Compound	System	Functional	Remark	Result
gaseous Mo(NH2)⁺	quintet, cation of: amidomolybdenum	ωB97X-D3(BJ)	-	zero-point vibrational energy 0.662 eV
Si(111), with one H on each top Si atom	etch step Br2(g) → Br (on a further H) + Br (on a further Si), with the surface's Si-Si and Si-H parted, which frees HBr (the first reaction of Br2 near the Si-Si back bond of (*Si)2SiBr2; once the site has reacted with 1 HBr), 1.15 nm² cell	r2SCAN+rVV10	this method missed its lab check on barriers; another bond may react more easily	energy barrier from the adsorbed state 0.78 eV; transition-state energy vs. reactants at infinite separation 0.37 eV; reverse barrier 0.45 eV; maximum energy climb along the reaction path, from any state to a later one 0.78 eV
low-density a-InGaZnO4 (ρ = 5.53 g/cm³)	O atom (bonded to 1 In, 1 Ga and 1 Zn; 3.02 Å from the defect) at an O vacancy holding one H (charge -1; as H on metal; the missing O was bonded to 1 Ga and 2 Zn; nearest metals Zn at 1.8 Å, Zn at 2.5 Å, Ga at 2.7 Å, Zn at 3.4 Å and Ga at 3.8 Å)	HSE06 on r2SCAN geometries	such values missed their lab check; a learned potential made the glass; metals trap two of the electrons, and in HSE06 such forms are almost never as stable as charge +1	C_Q (e²qQ/h) of ¹⁷O 4.86 MHz
the gas-phase ion-pair formation e⁻ + SiF3(NiPr2) → SiF2(NiPr2)⁺ + F⁻ + e⁻	-	ωB97M-V//ωB97X-D3(BJ)	not checked against measurements	thermochemical reaction threshold ΔE(0 K) 10.29 eV
bare amorphous HfO2	reaction Hf* + 4 Hacac(g) → Hf vacancy holding 4 H + Hf(acac)4(g) at a top Hf atom (originally bonded to 5 O), 1.19 nm² cell	r2SCAN+rVV10	this method missed its lab check on which materials etch; one patch of a glass that a learned potential made	overall reaction energy per atom removed -4.00 eV
EtOH adsorbed on α-cristobalite SiO2(101) with 4.9 F per nm²	coverage 0.61 per nm², intact	RPA+rSE@PBEsol//r2SCAN+rVV10	not checked against measurements	electronic adsorption energy ΔE_ads, exothermic negative -0.46 eV
a 6-atom Pt cluster on Al(111)	lowest heaped or upright form	r2SCAN+rVV10	-	shortest Pt-Pt internuclear distance in the cluster 2.64 Å; nearest-neighbour distance to surface Al 2.34 Å; Hirshfeld-partitioned net spin moment on the supported cluster 0.0 μB; E_adh, frozen free-cluster reference (positive = bound) 20.93 eV
Al-doped wurtzite Ga0.75Sc0.25N with Al on 8.33% of cation sites	stress-free, one quasi-random Ga32Sc12Al4N48 cell	HSE06	this method missed its lab check	calculated E_gap (counting any defect levels) 3.78 eV
(312) twin boundary in θ-CuAl2	-	PBEsol	not checked against measurements; the cut leaves faces that lie above the crystal's plain ones	W_sep 2.54 J m-2
isolated neutral Mn–Sb atom pair	lowest electronic state found, the interaction energy over the bare nuclei's repulsion	scalar-relativistic r2SCAN	not checked against measurements	interatomic screening function at 0.3 Å separation 0.132; interatomic screening function at 0.35 Å separation 0.104; interatomic screening function at 0.4 Å separation 0.0835; interatomic screening function at 0.45 Å separation 0.0680; interatomic screening function at 0.5 Å separation 0.0552; interatomic screening function at 0.6 Å separation 0.0355
gaseous NiCl2(SMe2)	name: dichloro(dimethyl sulfide)nickel	ωB97M-V//ωB97X-D3(BJ)	-	multiplicity of the most stable spin state 3
N–Si bond cleavage in adsorbed SiN, leaving N* and Si*, on Al3Sc(111) with mixed Al/Sc termination	-	rev-vdW-DF2	-	transition-state N–Si bond length for the bond being broken 2.37 Å; magnitude of the imaginary frequency at the transition state in the rigid-slab approximation 151 cm-1; q_Bader(ads) at the TS -2.84 e; ZPE difference between transition state and initial state -0.02 eV